Calculated properties

Q: What does SCAN give for hexagonal CoBC (space group P-6m2) (under 1.5 GPa pressure)?
A: The density of states within about 0.2 eV of the Fermi level is 0.326 states/eV per atom, the mean Fermi velocity is 3.463 10⁵ m/s, the spin polarisation near the Fermi level is -74.15 % and the largest spin moment on one atom is 1.761 μB.

Q: What does CHGNet 0.3.0 (machine-learned potential) give for PbVO3 (space group P4mm) (+0.75% biaxial strain in the (001) plane) (remark: doubtful: it relaxed to a cell whose proportions differ from the given one's by over 8%)?
A: The energy relative to the unstrained cell is 0.690 meV/atom and the mean in-plane stress, positive in tension is 1.049 GPa.